Simulation summary

| Formula | System | Method | Remark | Result |
|---|---|---|---|---|
| gaseous Mo(C4H6)(CO) | name: (butadiene)(carbonyl)molybdenum | PBE0-D3(BJ)//ωB97X-D3(BJ) | not checked against measurements | vertical ionization energy 6.83 eV; vertical electron affinity 0.75 eV |
| gaseous C4H2 | name: butadiyne | ωB97M-V//ωB97X-D3(BJ) | - | vertical ionization energy 10.05 eV; adiabatic ionization energy 9.90 eV |
| gaseous SnCl3I | name: trichloroiodotin | CCSD(T)//ωB97X-D3(BJ) | not checked against measurements | vertical ionization energy 10.44 eV; adiabatic ionization energy 9.91 eV; adiabatic electron affinity 2.53 eV |
| gaseous GaMe2(SiCl3) | name: dimethyl(trichlorosilyl)gallium | PBE0-D3(BJ)//ωB97X-D3(BJ) | not checked against measurements | vertical ionization energy 9.14 eV; adiabatic ionization energy 8.32 eV; vertical electron affinity 0.53 eV; adiabatic electron affinity 1.09 eV; anion vertical detachment energy 1.92 eV |
| gaseous SiBr(NMe2)3 | name: bromotris(dimethylamino)silane | B2GP-PLYP-D3(BJ)//ωB97X-D3(BJ) | not checked against measurements | vertical ionization energy 8.30 eV; adiabatic ionization energy 7.49 eV |
| gaseous Si(OH)3(OMe) | name: trihydroxy(methoxy)silane | PBE0-D3(BJ)//ωB97X-D3(BJ) | not checked against measurements | vertical ionization energy 10.64 eV; adiabatic ionization energy 9.73 eV |
| gaseous AsBr3 | name: arsenic tribromide | B2GP-PLYP-D3(BJ)//ωB97X-D3(BJ) | - | vertical ionization energy 9.99 eV |
| gaseous TaF2Cl3 | name: trichlorodifluorotantalum | B2GP-PLYP-D3(BJ)//ωB97X-D3(BJ) | not checked against measurements | vertical ionization energy 12.41 eV; adiabatic ionization energy 10.70 eV; vertical electron affinity 1.42 eV; adiabatic electron affinity 2.23 eV; anion vertical detachment energy 2.67 eV |
| gaseous SbOCl | name: chlorooxoantimony | ωB97M-V//ωB97X-D3(BJ) | not checked against measurements | vertical ionization energy 10.26 eV; adiabatic ionization energy 9.89 eV; vertical electron affinity 1.74 eV; adiabatic electron affinity 1.97 eV; anion vertical detachment energy 2.13 eV |
| gaseous AlMe2(NEtMe) | name: (ethylmethylamido)dimethylaluminium | CCSD(T)//ωB97X-D3(BJ) | - | vertical ionization energy 8.19 eV |
| gaseous FeCpH | name: (cyclopentadienyl)hydridoiron | ωB97M-V//ωB97X-D3(BJ) | not checked against measurements | vertical ionization energy 8.34 eV; adiabatic ionization energy (the cation is rearranged) 7.64 eV; vertical electron affinity 0.75 eV; adiabatic electron affinity 0.82 eV; anion vertical detachment energy 0.81 eV |
| gaseous SnOI2 | name: diiodooxotin | ωB97M-V//ωB97X-D3(BJ) | not checked against measurements | vertical ionization energy 9.39 eV; adiabatic ionization energy 8.98 eV; adiabatic electron affinity 3.04 eV |
| gaseous VO2 | name: vanadium dioxide | ωB97M-V//ωB97X-D3(BJ) | not checked against measurements; unsure, as CCSD(T) disagrees; the double hybrid and the other functionals disagree | vertical ionization energy 9.25 eV |
| gaseous BMe3(NCMe) | name: (acetonitrile)trimethylboron | B2GP-PLYP-D3(BJ)//ωB97X-D3(BJ) | not checked against measurements | vertical ionization energy 9.29 eV; adiabatic ionization energy 8.10 eV; adiabatic electron affinity 0.17 eV; anion vertical detachment energy 1.53 eV |
| gaseous Bi(SH)2 | name: bis(sulfanyl)bismuth | CCSD(T)//ωB97X-D3(BJ) | not checked against measurements | vertical ionization energy 7.57 eV; adiabatic ionization energy 7.28 eV; vertical electron affinity 1.66 eV; adiabatic electron affinity 2.02 eV; anion vertical detachment energy 2.11 eV |
| gaseous Fe(CO)3(NMe3) | name: tricarbonyl(trimethylamine)iron | ωB97M-V//ωB97X-D3(BJ) | not checked against measurements | vertical ionization energy 6.66 eV |